We ran DFT (PBEsol) on orthorhombic CCr₂GeTh (Cmcm) and found that its calculated band gap E_g is 0.00 eV.
When GaNbWO6 (Pbcn) is calculated with DFT (r2SCAN), the calculated band gap E_g is 0.00 eV.
We ran hybrid DFT (HSE06) on triclinic Cl₂ISb (P1̄) and found that its calculated band gap E_g is 3.44 eV.
When monoclinic copper hafnium oxide Cu₂HfO₃ (P2₁/c) is calculated with r2SCAN+rVV10, the calculated band gap E_g is 1.02 eV.